Calculations on one Ne atom in low-density non-crystalline SiO2 (at the bottleneck of one simulation cell, centered 2.93 Å from the nearest atom of the unperturbed glass, shortest guest–host contact Ne···O 2.95 Å) with rev-vdW-DF2 on r2SCAN+rVV10 geometries (remark: not checked against measurements; the glass is a bond-switching model; a lower path may be missing; the top is approximate, as no saddle converged) yield an energy barrier for permeation from the gas phase to the highest saddle point on the most favourable path through the glass of -0.05 eV and a migration energy Em (deepest site to the peak of the lowest-barrier path across the glass) of 0.03 eV.